Task: estimate the r²SCAN+rVV10 result for an isolated slab with 3 metal-atom layers built from bulk ferroelectric Pca21 Hf₀.₅Zr₀.₅O₂ in the (111) orientation (polar c axis, layer-by-layer Hf/Zr ordering, coverage of 4 H₂O on each face with 1 H⁺ relocated from the positive to the negative face, both per 45 Å²) (remark: not checked against measurements).
Answer: average bond length of 3-fold coordinated O at the positive polar surface 2.13 Å, average Bader charge of O_3c on the P+ surface -1.32 e, average bond length of 4-fold coordinated O at the positive polar surface 2.18 Å, average Bader charge of O_4c on the P+ surface -1.33 e, mean metal–OH distance for OH bonded to 1 metal atom at the positive polar face 2.11 Å and mean atoms-in-molecules (AIM) charge of OH linked to 1 cation on the positively poled face -0.68 e

Task: estimate the r²SCAN+rVV10 result for a cubic HfO₂ (111) slab model (space group P-43m, 5 cation layers, no substrate) (H₂O uptake: 4 per 44 Å² per face) (remark: not checked against measurements; the film left that phase as it relaxed, and what it became depends on the search; some molecules are loosely bound and turn easily; sensitive to the arrangement of H).
Answer: mean M–(μ_3-O) bond distance on the face with the lower vacuum energy level 2.12 Å, ⟨q_Bader⟩ of O bound to 3 cations at the lower-E_vac surface -1.32 e, mean M–(μ_4-O) bond distance on the face with the lower vacuum energy level 2.20 Å, ⟨q_Bader⟩ of O bound to 4 cations at the lower-E_vac surface -1.35 e, average bond length d of OH with 1 cation neighbor on the lower-vacuum-level side 2.06 Å and average OH Bader charge on the termination with the lower vacuum level (species bound to 1 cation) -0.69 e

Q: What does r²SCAN+rVV10 give for an isolated slab of 8 cation layers cleaved from bulk α-Al₂O₃ (corundum, R-3c) along the (01-12) plane (indexing cell 4.8 Å × 4.8 Å × 13.0 Å, H₂O uptake of 1 per 24 Å² per side) (remark: not checked against measurements)?
A: The average bond length of 3-fold coordinated surface O is 1.85 Å, the average Bader charge of 3-fold coordinated surface O is -1.65 e, the average bond length of 4-fold coordinated surface O is 1.92 Å, the average Bader charge of 4-fold coordinated surface O is -1.68 e, the mean cation–OH bond distance for 1-fold coordinated OH at the surface is 1.79 Å and the net Bader charge averaged over surface OH units each bonded to 1 metal ion is -0.81 e.

Task: estimate the r²SCAN+rVV10 result for an isolated slab with 8 metal-atom layers built from bulk ferroelectric Pca21 ZrO₂ in the (011) orientation (polar axis [001], H₂O-covered surfaces (5 H₂O/38 Å² each)) (remark: not checked against measurements).
Answer: average M–O_3c bond length on the negative polar face 2.08 Å, average Bader charge of O bonded to 3 cations at the negative polar face -1.29 e, average bond length of OH coordinated to 1 cation on the negatively polarized surface 2.07 Å, mean Bader charge on OH bonded to 1 cation at the negative polar face -0.66 e, average M–(μ_2-OH) bond length at the P− surface 2.17 Å and average Bader charge of OH coordinated to 2 cations on the negatively polarized surface -0.71 e

Q: What does r²SCAN+rVV10 give for a free-standing (100) nanosheet of β-Ga₂O₃ (C2/m) containing 6 layers of cations (indices based on a 12.2 × 3.0 × 5.8 Å unit cell, 2×1 supercell, coverage of 4 H₂O per 35 Å² on each side) (remark: not checked against measurements)?
A: The average bond length of 3-fold coordinated surface O is 1.92 Å, the average Bader charge of 3-fold coordinated surface O is -1.30 e, the mean cation–OH bond distance for 1-fold coordinated OH at the surface is 1.94 Å, the net Bader charge averaged over surface OH units each bonded to 1 metal ion is -0.68 e, the average M–OH bond length for surface OH coordinated to 3 cations is 2.14 Å and the Bader group charge averaged over surface OH species with 3-fold cation coordination is -0.66 e.

Task: estimate the r²SCAN+rVV10 result for free-standing TiO₂ in the rutile structure (P42/mnm, (100) slab, thickness = 6 cation layers) (2×2 in-plane cell, uptake of 3 HCl per face per 54 Å²) (remark: not checked against measurements; sensitive to the arrangement of H).
Answer: average bond length of 3-fold coordinated O at the surface with the higher vacuum level 1.97 Å, mean net atomic charge from Bader analysis for oxygen bonded to 3 cations at the surface with the higher vacuum energy level -1.18 e, ⟨d(OH–cation)⟩ for OH shared by 2 cations (higher-vacuum-level surface) 1.95 Å, average partial charge (Bader) on OH attached to 2 cations on the face where the vacuum level is higher -0.57 e, average bond length of 1-fold cation-coordinated H₂O at the termination with the higher vacuum level 2.09 Å and mean q_Bader of H₂O bound to 1 cation (face with higher E_vac) 0.04 e